DFT results

When NaLiBi<sub>2</sub>O<sub>6</sub> (R3, No. 146) is calculated with DFT (LDA), the electron effective mass is 0.47 m_e. We ran BLYP on t-ZrO<sub>2</sub> (-3.6% biaxial strain parallel to (110), zero out-of-plane strain) and found that its electron effective mass is 0.78 m_e. We ran DFT-r2SCAN on quartz (SiO<sub>2</sub>) (P3<sub>1</sub>21, No. 152) (+1.5% biaxial strain parallel to (0001), zero out-of-plane strain) and found that its electron effective mass is 0.50 m_e. As measured, SiO2 (amorphous) has an electron mass of 0.5 m_e (film, tunnelling effective mass, thermally grown thin oxide, Fowler-Nordheim tunnelling). We ran DFT-PBE on GeSi<sub>7</sub>C<sub>8</sub> (P3m1, No. 156) and found that its electron effective mass is 0.36 m_e. We ran DFT-PBEsol on GeSi3 (Pmn21) (+0.75% biaxial strain in the (001) plane) and found that its electron effective mass is 0.26 m_e. When CuBiBr2I2 (P2/m) (at 3 GPa) is calculated with r2SCAN+rVV10, the electron effective mass is 0.40 m_e. When BiSb<sub>3</sub>S<sub>6</sub> (R3m, No. 160) is calculated with PBE+D3(BJ) (remark: doubtful: the gap is so narrow that the bands may be inverted), the electron effective mass is 0.19 m_e. We ran DFT-PBEsol on Ga<sub>2</sub>Al<sub>2</sub>SnO<sub>8</sub> (C2/m, No. 12) (+2% biaxial strain parallel to (001), zero out-of-plane strain) and found that its electron effective mass is 0.30 m_e. When BaCaYAsO<sub>6</sub> (F-43m, No. 216) is calculated with DFT-PBEsol (remark: doubtful), the electron effective mass is 0.41 m_e. We ran DFT-PBEsol on GeSiO<sub>4</sub> (P2, No. 3) and found that its electron effective mass is 0.50 m_e. We ran DFT-r2SCAN on Ge<sub>3</sub>ZrO<sub>8</sub> (P-4m2, No. 115) and found that its electron effective mass is 0.27 m_e. When alpha-Li<sub>3</sub>N (biaxially strained by +0.5% in the (0001) plane) is calculated with DFT-r2SCAN (remark: doubtful), the electron effective mass is 0.35 m_e. We ran DFT-PBEsol on NaNbO2S (P4/mmm) (remark: doubtful) and found that its electron effective mass is 0.24 m_e. We ran WC on CdScS2Cl (P2/m) and found that its electron effective mass is 0.27 m_e. When Cd<sub>5</sub>Se<sub>2</sub>Te<sub>3</sub> (I-4m2, No. 119) (under 4 GPa) is calculated with DFT-PBE, the electron effective mass is 0.06 m_e. We ran LDA+U on Mg<sub>2</sub>Pd<sub>3</sub>O<sub>8</sub> (P6<sub>3</sub>mc, No. 186) and found that its electron effective mass is 1.37 m_e. When SrAl<sub>2</sub>SnO<sub>6</sub> (R3, No. 146) is calculated with DFT-PBEsol, the electron effective mass is 0.34 m_e. We ran DFT-PBE on Si<sub>2</sub>CO<sub>6</sub> (C2, No. 5) (+1% axial strain in the [010] direction) and found that its electron effective mass is 0.53 m_e. We ran DFT (LDA) on InF<sub>3</sub> (Pm-3m, No. 221) and found that its electron effective mass is 0.41 m_e. When LaYAl<sub>2</sub>O<sub>6</sub> (R32, No. 155) (+3.6% axial strain in the [11-20] direction) is calculated with r2SCAN+D3(BJ) (remark: doubtful: the cells may differ in a second way, such as a distortion that only some of them made, so their differences needn't come from the stated change), the electron effective mass is 1.12 m_e. When rock-salt MgS (Fm-3m, No. 225) (biaxially strained by +2.25% in the (111) plane) is calculated with RPBE, the electron effective mass is 0.35 m_e. We ran DFT-r2SCAN on Pb<sub>2</sub>ZrTiO<sub>6</sub> (P4/mmm, No. 123) (remark: doubtful) and found that its electron effective mass is 0.82 m_e. When Al<sub>2</sub>InGaS<sub>6</sub> (P-6m2, No. 187) is calculated with DFT-r2SCAN, the electron effective mass is 0.15 m_e. When ScBN<sub>2</sub> (P3m1, No. 156) is calculated with DFT-PBE (remark: doubtful), the electron effective mass is 0.94 m_e. We ran revTPSS on Sn<sub>2</sub>GeSiO<sub>8</sub> (I-4, No. 82) (biaxially strained by +0.8% in the (110) plane) and found that its electron effective mass is 0.20 m_e. We ran vdW-DF2 on NaAgBr2 (P3m1) (on the lattice of NaAgCl2) and found that its electron effective mass is 0.29 m_e. We ran DFT (LDA) on Mg<sub>2</sub>SnSiN<sub>4</sub> (I-4, No. 82) (-0.8% axial strain in the [001] direction) and found that its electron effective mass is 0.26 m_e. We ran DFT (LDA) on NaLiTaVO6 (R3) (-2.4% biaxial strain in the (11-20) plane) and found that its electron effective mass is 1.25 m_e. When RbBr (Fm-3m, No. 225) (at the lattice parameters of RbI) is calculated with AM05, the electron effective mass is 0.44 m_e. When LaBi2FeO6 (R3) is calculated with DFT-PBEsol (remark: doubtful), the electron effective mass is 3.69 m_e. We ran DFT-PBEsol on a sheet of NbReS<sub>4</sub> (+1.2% equibiaxial in-plane strain) (remark: doubtful) and found that its electron effective mass is 0.87 m_e. When PbTiO3 (P4mm) is calculated with DFT-PBEsol (remark: doubtful), the electron effective mass is 0.79 m_e.